Computed values

Within ωB97M-V without VV10//ωB97X-D3(BJ), gaseous SnCl3(OSiH3) (name: trichloro(siloxo)tin) is found to have an electric dipole moment of 0.53 D. an isolated Ni⁰–Ga⁰ atom pair (lowest state identified, negative values mean the gallium end is negative) was studied in scalar-relativistic r²SCAN, where its electric dipole moment μ(r = 1.2 Å) equals 0.80 D, its electric dipole moment μ(r = 1.3 Å) equals 0.65 D, its electric dipole moment μ(r = 1.4 Å) equals 0.45 D, its electric dipole moment μ(r = 1.5 Å) equals 0.24 D, its electric dipole moment μ(r = 1.6 Å) equals 0.03 D and its electric dipole moment μ(r = 1.8 Å) equals -0.33 D. gaseous Ge2 (name: digermanium) was studied in ωB97M-V without VV10//ωB97X-D3(BJ), where its electric dipole moment equals 0.00 D. Within PBE0-D3(BJ), gaseous AlBr3(C2H4) is found to have a molecular dipole moment of 4.09 D, an ε_HOMO of -8.11 eV, a computed HOMO-LUMO separation of 6.05 eV, a zero-point vibrational correction of 150.2 kJ/mol, an entropy at 298 K and standard pressure of 429 J/(mol K) and a strongest IR band position (harmonic) of 477 cm⁻¹. Within scalar-relativistic r²SCAN, an isolated Sc⁰–Ta⁰ atom pair (lowest state identified, negative values mean the tantalum end is negative) is found to have an electric dipole moment μ(r = 1.3 Å) of -0.70 D, an electric dipole moment μ(r = 1.4 Å) of -1.12 D, an electric dipole moment μ(r = 1.5 Å) of -1.52 D, an electric dipole moment μ(r = 1.6 Å) of -1.94 D, an electric dipole moment μ(r = 1.8 Å) of -3.90 D and an electric dipole moment μ(r = 2 Å) of -3.49 D. gaseous CF3 was studied in PBE0-D3(BJ), where its molecular dipole moment equals 0.27 D, its ε_HOMO equals -7.96 eV, its computed HOMO-LUMO separation equals 5.58 eV, its zero-point vibrational correction equals 32.3 kJ/mol, its entropy at 298 K and standard pressure equals 264 J/(mol K) and its strongest IR band position (harmonic) equals 1281 cm⁻¹. gaseous Cu(acac)(PF3) (acac: acetylacetonato) was studied in PBE0-D3(BJ), where its molecular dipole moment equals 1.42 D, its ε_HOMO equals -6.66 eV, its computed HOMO-LUMO separation equals 5.47 eV, its zero-point vibrational correction equals 323.7 kJ/mol, its entropy at 298 K and standard pressure equals 515 J/(mol K) and its strongest IR band position (harmonic) equals 907 cm⁻¹. Within PBE0-D3(BJ), gaseous MoO2HCl is found to have a molecular dipole moment of 1.52 D, an ε_HOMO of -9.89 eV, a computed HOMO-LUMO separation of 6.08 eV, a zero-point vibrational correction of 38.8 kJ/mol, an entropy at 298 K and standard pressure of 315 J/(mol K) and a strongest IR band position (harmonic) of 1037 cm⁻¹. Within scalar-relativistic r²SCAN, an isolated O⁰–Ge⁰ atom pair (lowest state identified, negative values mean the germanium end is negative) is found to have an electric dipole moment μ(r = 0.15 Å) of -4.58 D, an electric dipole moment μ(r = 0.2 Å) of -3.81 D, an electric dipole moment μ(r = 0.25 Å) of -2.94 D, an electric dipole moment μ(r = 0.3 Å) of -0.72 D, an electric dipole moment μ(r = 0.35 Å) of 2.32 D and an electric dipole moment μ(r = 0.4 Å) of 3.05 D. Within PBE0-D3(BJ), gaseous RuCp2 is found to have a molecular dipole moment of 0.00 D, an ε_HOMO of -6.02 eV, a computed HOMO-LUMO separation of 5.87 eV, a zero-point vibrational correction of 446.1 kJ/mol, an entropy at 298 K and standard pressure of 363 J/(mol K) and a strongest IR band position (harmonic) of 829 cm⁻¹. Within ωB97M-V without VV10//ωB97X-D3(BJ), gaseous CF3CH=CHF (name: (E)-1,3,3,3-tetrafluoropropene) is found to have an electric dipole moment of 1.17 D and an isotropic static electronic polarizability of 6.21 Å3. Within rev-vdW-DF2, gaseous Zn(C9H16NO2)2 (C9H16NO2 has SMILES CCOC([O-])=CC(C)=NC(C)C) (from the crystal with space group P21/c, 4 formula units per primitive cell) is found to have an electric dipole moment of 1.10 D, a mean distance between bonded zinc and oxygen atoms of 1.991 Å and a mean distance between bonded zinc and nitrogen atoms of 1.966 Å. gaseous Cu(nacnac)(PEt3) (nacnac: N,N'-dimethyl-2,4-pentanediiminato) was studied in PBE0-D3(BJ), where its molecular dipole moment equals 3.27 D, its ε_HOMO equals -4.75 eV, its computed HOMO-LUMO separation equals 4.47 eV, its zero-point vibrational correction equals 1035.2 kJ/mol, its entropy at 298 K and standard pressure equals 673 J/(mol K) and its strongest IR band position (harmonic) equals 1539 cm⁻¹. Within PBE0-D3(BJ), gaseous SiF3(NC4H8) (NC4H8: pyrrolidino) is found to have a molecular dipole moment of 3.29 D, an ε_HOMO of -7.23 eV, a computed HOMO-LUMO separation of 6.89 eV, a zero-point vibrational correction of 341.1 kJ/mol, an entropy at 298 K and standard pressure of 409 J/(mol K) and a strongest IR band position (harmonic) of 953 cm⁻¹. an isolated pair of neutral Li and Ca atoms (lowest electronic state found, positive if the Ca end is positive) was studied in scalar-relativistic r²SCAN, where its electric dipole moment μ(r = 0.07 Å) equals 1.58 D, its electric dipole moment μ(r = 0.1 Å) equals 1.79 D, its electric dipole moment μ(r = 0.125 Å) equals 1.38 D, its electric dipole moment μ(r = 0.15 Å) equals 1.25 D, its electric dipole moment μ(r = 0.2 Å) equals 1.04 D and its electric dipole moment μ(r = 0.25 Å) equals 0.88 D. Within rev-vdW-DF2, gaseous Co(C8H7F3NO2)2 (C8H7F3NO2 has SMILES Cc1nc(C=C([O-])C(F)(F)F)oc1C) (from the crystal with space group P21/c, 4 formula units per primitive cell) is found to have an electric dipole moment of 8.39 D, a mean distance between bonded cobalt and oxygen atoms of 1.919 Å and a mean distance between bonded cobalt and nitrogen atoms of 1.945 Å.